According to hybrid DFT (HSE06), the Nb_Mo^× defect in rhombohedral AlAgMo3Nb3 (R3, rhombohedral) (32-atom cell, from the pure elements) (remark: doubtful: it includes the strain energy of another functional's geometry) has a formation energy of -0.1 eV.

According to DFT (r2SCAN), the (010) surface of RuCo4Ni (Amm2) (6.3 Å film) (remark: doubtful) has a work function of 4.4 eV.

According to WC, a (311) thin film of platinum dialuminide (PtAl2) (about 7 Å thick) has a work function of 4.3 eV.

According to HISS, the (100) surface of Fe8Pt (I4/mmm) (12.8 Å film) has a magnetic moment of 2.7 μB/atom.

At the hybrid DFT (HSE06) level, the (110) face of tetragonal TiHf4N5 (I4/m, tetragonal) (10.0 Å film) shows a work function of 2.6 eV.

According to DFT (r2SCAN), tetragonal Cd4S2TeSe (I-4, tetragonal) has a formation energy of -0.7 eV/atom.

According to r²SCAN+SOC, the Mg_Cu defect in beta-CuPd (1 in 16) has a substitution energy of -1.6 eV.

According to PET-OMAD-S (machine-learned potential), trigonal MoNbTi (P3m1, trigonal) has an elastic constant C44 of 60.76 GPa, a Poisson's ratio (Hill average) of 0.364, a longitudinal speed of sound in a polycrystal of 5.284 km/s, a transverse speed of sound in a polycrystal of 2.443 km/s and an elastic Debye temperature of 323.9 K.

At the DFT (r2SCAN) level, As substituting for O (site 1 of 4) in MgNiP2O7 (C2) (1 in 21) shows a net spin moment of the cell of 7.001 μB and a largest spin moment on one atom of 1.741 μB.

According to PET-OMAD-S (machine-learned potential), HfTiPt9In (I4/mmm) has a shear modulus (Hill average) of 93.94 GPa, a Young's modulus (Hill average) of 246.9 GPa, a highest zone-centre vibration of the computed cell of 232.5 cm⁻¹, an energy of mixing from Ti2Pt9In and Hf2Pt9In in the P4/mmm structure of 5.883 meV/atom, a Poisson's ratio (Hill average) of 0.314 and a longitudinal speed of sound in a polycrystal of 4.301 km/s.

At the r²SCAN+SOC level, the (101) face of tetragonal AlAu (P4/nmm, tetragonal) (8.8 Å film) shows a surface energy of 1.2 J/m2.

According to DFT-LDA, tetragonal Ir2YP2 (P4/nmm, tetragonal) (remark: doubtful: it includes the strain energy of another functional's geometry) has a formation energy of -1.1 eV/atom.

According to DFT (PBEsol), cubic PtGaAlIn6O8 (F-43m, cubic) (remark: doubtful) has a static dielectric constant of 16.

At the r²SCAN+rVV10 level, the (11-20) face of trigonal NiCo2Si3 (P-3m1, trigonal) (7.8 Å film) shows a work function of 4.9 eV.

According to OFR2, the P_Te defect (4-fold site) in rhombohedral Rh3Te8 (R-3, rhombohedral) (1 in 24) has a substitution energy of 0.2 eV.

According to hybrid DFT (HSE06), Co substituting for Os in α-OsP4 (P21/c) (1 in 6) (remark: doubtful) has a net spin moment of the cell of 0.000 μB and a largest spin moment on one atom of 0.010 μB.